First-principles data

The C-Al pair (CO–AlZr) in monoclinic ZrO2 (O site (3 × Zr, 2.05–2.16 Å), q = +1) was studied in r²SCAN (remark: such values missed their lab check, which had only other elements), where its initial-state Zr 3d BE shift vs. pristine bulk (one atom, 2.7 Å from defect center) equals -0.27 eV, its initial-state Zr 3d BE shift vs. pristine bulk (one atom, 3.3 Å from defect center) equals 0.41 eV and its initial-state contribution to the Zr 3d XPS binding-energy shift from the pristine crystal, averaged over 2 atoms 3.7 Å from the defect centre equals 0.33 eV.
The Sc-La pair (ScHf–LaZr) in ordered Hf0.5Zr0.5O2 [Pc] (ferroelectric orthorhombic phase with alternating (001) planes of Hf and Zr, q = 0) was studied in r²SCAN (remark: such values missed their lab check, which had only other elements), where its initial-state Zr 3d BE shift vs. pristine bulk (one atom, 3.4 Å from defect center) equals 0.17 eV and its initial-state Hf 4f BE shift vs. pristine bulk (one atom, 4.7 Å from defect center) equals 0.28 eV.